Calculated properties

Task: estimate the r2SCAN ΔSCF on r2SCAN+rVV10 geometries result for a surface Ti atom (bonded to F and 4 O, and to O of the adsorbate; 1.8 Å below the adsorbate-free surface's top heavy atom) beside reacted MoO2Cl2 (turned into Cl2FMoO2 (with F from the slab, on F and Ti)) on fluorinated anatase TiO2(101), with 5.2 terminal F and 5.2 bridging F per nm² (coverage 0.86 per nm²) (remark: its lab check passed, but had no case like this; its calibration, in a metal, may not carry over; other products may be lower; less sure, as electrons probably drifted into a level that the hole pulls down; functionals disagree widely; less sure for a transition metal in a compound).
Answer: Ti 2p3/2 core ionization energy (relative to the vacuum level of the surface with no adsorbate, calibrated using one experimental peak) 465.42 eV